Simulation summary

When Zn on Hf's site near the interface of amorphous HfO2 on amorphous InGa3Zn2O8 (2.5 Å into the amorphous HfO2 from interface 2, at a site bonded to 6 O) is calculated with HSE06 (remark: one site in one model), the total spin magnetisation in charge state 0 is 0.00 μ_B, the nearest-neighbor distance of the Zn atom, to O, charge state 0 is 1.939 Å and the q_IAO(Zn), charge state 0 is 1.53 e. We ran HSE06 on the carbon interstitial (C_i) in the vicinity of the SiO2–4H-SiC(11-20) interface (in 4H-SiC at 0.7 Å from interface 2, charge-dependent bonding: 1 C + 3 Si (+2), 1 C + 3 Si (-2)) (remark: one site in one model; the defect moves or rebonds away from this site) and found that its total spin magnetisation in charge state -2 is 0.00 μ_B, its nearest-neighbour distance of the C atom (C–C), q = -2 is 1.588 Å and its q_IAO(C), charge state -2 is -0.80 e. When an O vacancy in the interfacial region of orthorhombic HfO2(100) on amorphous SiO2 (distance to interface 1 = 4.4 Å, in a-SiO2, Si coordination number 2) is calculated with HSE06 (remark: one site in one model), the total spin magnetisation in charge state +2 is 0.00 μ_B and the shortest Si-Si distance across the vacancy in charge state +2 is 5.99 Å. When an O-vacancy complex with 2 N in place of 2 neighboring O, near the interface between amorphous Al2O3 and the amorphous InGaZnO4 beneath it (a-InGaZnO4 side of interface 1, d = 0.2 Å) is calculated with HSE06 (remark: one site in one model; involves a charge at which two N have bonded as N2 or its anion; the defect moves or rebonds away from this site; its depth differs with its charge), the total spin magnetisation in charge state +5 is 1 μ_B and the largest Hirshfeld atomic magnetic moment, on N, in charge state +5 is 0.40 μ_B. When aluminum on the hafnium site near the interface of a-HfO2 on a-Al2O3 (distance to interface 2 = 5.5 Å, in a-HfO2, O coordination number 6) is calculated with HSE06 (remark: one site in one model), the total spin magnetisation in charge state 0 is 1 μ_B, the nearest-neighbor distance of the Al atom, to O, charge state 0 is 1.823 Å, the q_IAO(Al), charge state 0 is 1.18 e and the largest Hirshfeld atomic magnetic moment, on O, in charge state 0 is 0.55 μ_B. When Si on As's site with added H near the interface of Al2O3 on As-terminated In0.5Ga0.5As(001) (3.8 Å into the In0.5Ga0.5As from its upper (001) interface with Al2O3, arsenic-terminated (interface 1)) is calculated with HSE06 (remark: one site in one model; the passivant doesn't stay bonded at the defect; its depth differs with its charge), the total spin magnetisation in charge state -1 is 1 μ_B and the largest Hirshfeld atomic magnetic moment, on As, in charge state -1 is 0.44 μ_B. When H_i in the interface region of Al2O3 on As-terminated GaAs(001) (8.8 Å into the GaAs from interface 1, the upper As-terminated (001) face of GaAs against Al2O3, bonded to 1 As + 1 Ga at charge +1, bonded to 1 Ga at charge -1) is calculated with HSE06 (remark: one site in one model), the total spin magnetisation in charge state +1 is 0.00 μ_B, the nearest-neighbor distance of the H atom, to As, charge state +1 is 1.526 Å and the q_IAO(H), charge state +1 is -0.05 e.